{"formula": "AlB3N3P", "sg": "Pmm2", "xc": "PBE0@PBE", "calculated band gap Eg [eV]": 3.07}